Simulation summary

SrSbAsO6 (space group P312) by r²SCAN -> constant-volume specific heat (Cv, 298 K) 0.426 J/g·K
MnSc2Se2S2 (space group Cm) by r²SCAN -> constant-volume specific heat (Cv, 298 K) 0.441 J/g·K
rhombohedral SrNi<sub>3</sub>(CO<sub>3</sub>)<sub>4</sub> (space group #155) by r2SCAN+U -> constant-volume specific heat (Cv, 298 K) 0.616 J/g·K
elpasolite Cs<sub>2</sub>NaScF<sub>6</sub> by r²SCAN -> constant-volume specific heat (Cv, 298 K) 0.502 J/g·K
monoclinic BaSi<sub>7</sub>N<sub>10</sub> (space group #7) by r²SCAN -> constant-volume specific heat (Cv, 298 K) 0.533 J/g·K
NiAlCrO4 (space group P4122) by r2SCAN+U -> constant-volume specific heat (Cv, 298 K) 0.605 J/g·K
monoclinic Rb<sub>3</sub>BAs<sub>2</sub> (space group #15) by r2SCAN+rVV10 -> constant-volume specific heat (Cv, 298 K) 0.329 J/g·K
Ba4O3 (space group P-43m) by r2SCAN+rVV10 -> constant-volume specific heat (Cv, 298 K) 0.273 J/g·K